Crystal  Functional  Remark  Result
rhombohedral KPrS2(0001) grown on hexagonal MoSe2(0001)  r2SCAN+rVV10  -  interfacial work of separation 0.213 J m⁻²; minimum distance across the interface d_min 3.29 Å; dipole-induced potential shift at the interface -1.45 eV
cubic ScB12(100) grown on cubic RbI(100)  r2SCAN+rVV10  this method failed a lab check: work of separation  interfacial work of separation 0.598 J m⁻²